{"formula": "RbPbSbCl6", "sg": "P312", "xc": "BLYP", "electron effective mass [m_e]": 0.79}
{"formula": "NaAcPb2Se3S", "sg": "Immm", "xc": "r²SCAN", "electron effective mass [m_e]": 0.16}
{"formula": "CsRbCaBr4 (cesium rubidium calcium bromide)", "sg": "#107", "xc": "rSCAN", "electron effective mass [m_e]": 0.39}
{"formula": "BaCaOS", "sg": "#186", "xc": "r2SCAN+D4", "electron effective mass [m_e]": 0.38}